First-principles data

clean InAs(110) surface, etch step *InBr2 + HBr(g) → *InBr2-Br + H (on 1 Br) (HBr splitting its H-Br bond; once the site has reacted with 2 HBr), 1.57 nm² cell by r2SCAN+rVV10 (remark: the reference surface relaxed to a lower form; the saddle covers only a later part of the step; the site starts with other ligands than the equation's) => In-Br distance at the transition state (a bond that the reaction forms) 2.85 Å, scissile Br–H bond length in the transition structure 1.56 Å